{"compound": "LaZn4Ga2", "space_group": "Cmmm", "system": "at 5 GPa", "method": "hybrid DFT (HSE06)", "calculated energy gap [eV]": 0.00}
{"compound": "FePt2Pd", "space_group": "Pmmm", "system": "on the lattice of FePt2Ni", "method": "HISS", "calculated energy gap [eV]": 0.00}
{"compound": "Ga8TeSe4S3", "space_group": "#156", "method": "evGW0@r2SCAN", "calculated energy gap [eV]": 1.51}
{"compound": "C14H12N2S4", "space_group": "#2", "system": "P = 2 GPa", "method": "r2SCAN+rVV10", "calculated energy gap [eV]": 0.91}
{"compound": "H2Ca2O3", "space_group": "P-3m1", "system": "-0.8% uniaxial strain along [11-20]", "method": "hybrid DFT (HSE06)", "calculated energy gap [eV]": 5.68}
{"compound": "Sr2Cu6Sn", "space_group": "#12", "method": "hybrid DFT (HSE06)", "calculated energy gap [eV]": 0.00}
{"compound": "MnCr", "space_group": "#129", "method": "BEEF-vdW", "calculated energy gap [eV]": 0.00}
{"compound": "NiIn5", "space_group": "#140", "system": "ε_biax = +0.75% in the (001) plane", "method": "N12", "calculated energy gap [eV]": 0.00}